Simulation summary

formula	space group	method	result	expt.
VMoO5	P4/n	SCAN	energy of formation -2.34 eV per atom	-
rhodochrosite (MnCO₃)	R3̄c	r2SCAN meta-GGA	spin moment of Mn 4.26 μB	ordered moment 5 μB (calcite, for Mn)